Calculated properties

Within PBEsol, Hf solute at the CSL-matched Mo(110)‖Ru(0001) interface (one solute atom per 1.05 nm², matched at 15:16 surface cells, rotated by 24.7°, Ru strained by 3% and 0.9%) (remark: the same calculation in r2SCAN missed its lab check; an idealized interface, with no sites tried inside the Ru) is found to have a Δ(2γ_int) per solute atom in the Rice-Wang model, solute on the Mo fracture surface (negative = embrittling) of -0.42 eV.